Calculated properties

r2SCAN + SOC gives ordered Sn0.75Ge0.25Br2 in R-3m a valence spin splitting of 0.00 meV, a valence spin splitting coefficient α of 0.00 eV Å, a conduction spin splitting of 0.00 meV and a conduction spin splitting coefficient α of 0.00 eV Å.

r2SCAN + SOC gives AgSnSeF in P4/nmm a valence spin splitting of 0.00 meV, a valence spin splitting coefficient α of 0.00 eV Å, a conduction spin splitting of 0.00 meV and a conduction spin splitting coefficient α of 0.00 eV Å.

r2SCAN + SOC gives Mg2BrCl3 in R-3m a valence spin splitting of 0.00 meV, a valence spin splitting coefficient α of 0.00 eV Å, a conduction spin splitting of 0.00 meV and a conduction spin splitting coefficient α of 0.00 eV Å.

r2SCAN + SOC gives Sb2TeI in R-3m a valence spin splitting of 0.00 meV, a valence spin splitting coefficient α of 0.00 eV Å, a conduction spin splitting of 0.00 meV and a conduction spin splitting coefficient α of 0.00 eV Å.

r2SCAN + SOC gives CaY2O4 in Cmcm a valence spin splitting of 0.00 meV, a valence spin splitting coefficient α of 0.00 eV Å, a conduction spin splitting of 0.00 meV and a conduction spin splitting coefficient α of 0.00 eV Å.

r2SCAN + SOC predicts that PtS2 in R-3m has a valence spin splitting of 0.00 meV, a valence spin splitting coefficient α of 0.00 eV Å, a conduction spin splitting of 0.00 meV and a conduction spin splitting coefficient α of 0.00 eV Å.

r2SCAN + SOC gives SrIn2F6 in C2/c a valence spin splitting of 0.00 meV, a valence spin splitting coefficient α of 0.00 eV Å, a conduction spin splitting of 0.00 meV and a conduction spin splitting coefficient α of 0.00 eV Å.

r2SCAN + SOC predicts that Cs2BeO2 in P21/c has a valence spin splitting of 0.00 meV, a valence spin splitting coefficient α of 0.00 eV Å, a conduction spin splitting of 0.00 meV and a conduction spin splitting coefficient α of 0.00 eV Å.

r2SCAN + SOC predicts that Rb4Cu2SbP in Amm2 has a valence spin splitting of 0.00 meV, a conduction spin splitting of 0.00 meV and a conduction spin splitting coefficient α of 0.11 eV Å.

r2SCAN + SOC gives chlorobenzoic acid in P21 a valence spin splitting of 1 meV and a conduction spin splitting of 0.00 meV.

r2SCAN + SOC predicts that RbLiTiCl6 in P312 has a valence spin splitting of 5 meV and a conduction spin splitting of 0.00 meV.

r2SCAN + SOC predicts that potassium iodate in R3 has a valence spin splitting of 47 meV, a valence spin splitting coefficient α of 0.34 eV Å, a conduction spin splitting of 56 meV and a conduction spin splitting coefficient α of 0.68 eV Å.

r2SCAN + SOC gives GeOCl2 in Pnna a valence spin splitting of 0.00 meV, a valence spin splitting coefficient α of 0.00 eV Å, a conduction spin splitting of 0.00 meV and a conduction spin splitting coefficient α of 0.00 eV Å.

r2SCAN + SOC predicts that BiAlTeO6 in P312 has a valence spin splitting of 1 meV and a conduction spin splitting of 840 meV.

r2SCAN + SOC gives YBi15Ti12O48 in P1 a valence spin splitting of 0.00 meV, a conduction spin splitting of 62 meV and a conduction spin splitting coefficient α of 0.59 eV Å.

r2SCAN + SOC predicts that K2NaAsO4 in P21/m has a valence spin splitting of 0.00 meV, a valence spin splitting coefficient α of 0.00 eV Å, a conduction spin splitting of 0.00 meV and a conduction spin splitting coefficient α of 0.00 eV Å.

r2SCAN + SOC gives C21H21ClO3Sn in R3 a valence spin splitting of 0.00 meV and a conduction spin splitting of 0.00 meV.

r2SCAN + SOC gives C11H11IN4O in P-1 a valence spin splitting of 0.00 meV, a valence spin splitting coefficient α of 0.00 eV Å, a conduction spin splitting of 0.00 meV and a conduction spin splitting coefficient α of 0.00 eV Å.

r2SCAN + SOC predicts that Rb2Ga2Sb2O7 in P-3m1 has a valence spin splitting of 0.00 meV, a valence spin splitting coefficient α of 0.00 eV Å, a conduction spin splitting of 0.00 meV and a conduction spin splitting coefficient α of 0.00 eV Å.

r2SCAN + SOC gives K2W3O9(TeO3) in P21/c a valence spin splitting of 0.00 meV, a valence spin splitting coefficient α of 0.00 eV Å, a conduction spin splitting of 0.00 meV and a conduction spin splitting coefficient α of 0.00 eV Å.

r2SCAN + SOC predicts that Ag6BrCl5 in P3m1 has a valence spin splitting of 0.00 meV and a conduction spin splitting of 0.00 meV.

r2SCAN + SOC gives YInTe2 in Pmmn a valence spin splitting of 0.00 meV, a valence spin splitting coefficient α of 0.00 eV Å, a conduction spin splitting of 0.00 meV and a conduction spin splitting coefficient α of 0.00 eV Å.

r2SCAN + SOC gives Ba8In6O17 in C2/m a valence spin splitting of 0.00 meV, a valence spin splitting coefficient α of 0.00 eV Å, a conduction spin splitting of 0.00 meV and a conduction spin splitting coefficient α of 0.00 eV Å.

r2SCAN + SOC gives ScInSe2 in R-3m a valence spin splitting of 0.00 meV, a valence spin splitting coefficient α of 0.00 eV Å, a conduction spin splitting of 0.00 meV and a conduction spin splitting coefficient α of 0.00 eV Å.

r2SCAN + SOC gives Tl2Hg3Te4 in C2/c a valence spin splitting of 0.00 meV, a valence spin splitting coefficient α of 0.00 eV Å, a conduction spin splitting of 0.00 meV and a conduction spin splitting coefficient α of 0.00 eV Å.

r2SCAN + SOC predicts that Na3Ce2AgSe6 in C2/m has a valence spin splitting of 0.00 meV, a valence spin splitting coefficient α of 0.00 eV Å, a conduction spin splitting of 0.00 meV and a conduction spin splitting coefficient α of 0.00 eV Å.

r2SCAN + SOC predicts that CsRb2PaS4 in C2/m has a valence spin splitting of 0.00 meV, a valence spin splitting coefficient α of 0.00 eV Å, a conduction spin splitting of 0.00 meV and a conduction spin splitting coefficient α of 0.00 eV Å.

r2SCAN + SOC predicts that AgBi4F13 in I-4 has a valence spin splitting of 5 meV and a conduction spin splitting of 94 meV.

r2SCAN + SOC predicts that C13H8BrN3O in P-1 has a valence spin splitting of 0.00 meV, a valence spin splitting coefficient α of 0.00 eV Å, a conduction spin splitting of 0.00 meV and a conduction spin splitting coefficient α of 0.00 eV Å.

r2SCAN + SOC predicts that Ca2GaNbO6 in C2/m has a valence spin splitting of 0.00 meV, a valence spin splitting coefficient α of 0.00 eV Å, a conduction spin splitting of 0.00 meV and a conduction spin splitting coefficient α of 0.00 eV Å.

r2SCAN + SOC gives AgIn5Te8 in P-42m a valence spin splitting of 0.00 meV, a valence spin splitting coefficient α of 0.23 eV Å, a conduction spin splitting of 0.00 meV and a conduction spin splitting coefficient α of 0.11 eV Å.

r2SCAN + SOC gives Na2CaZn2S4 in C2/m a valence spin splitting of 0.00 meV, a valence spin splitting coefficient α of 0.00 eV Å, a conduction spin splitting of 0.00 meV and a conduction spin splitting coefficient α of 0.00 eV Å.